Simulation summary

trigonal Zr4Sn2CN (P-3m1) was studied in r2SCAN, where its electronic density of states N(EF) with SO coupling equals 0.35 per eV per atom.